| Crystal | Case | Functional | Remark | ΔBE(N 1s) relative to N bonded to 2 C and 1 Si in Me2Si(NMe2)2(g) [eV] |
|---|---|---|---|---|
| (101) face of alpha-cristobalite SiO₂ carrying 4.9 hydroxyls per square nanometre as single silanols | N atom (in C4H12NSi; bonded to 2 C and Si; accepting an H bond from O) of the adsorbed product of the step O-H* + SiMe2(NMe2)2 → O-SiMe2(NMe2)* + HNMe2, adsorbate coverage of 0.61 per nm² | PBEsol ΔSCF on r2SCAN+rVV10 geometries | not checked against measurements; the product may have lower forms | 0.90 |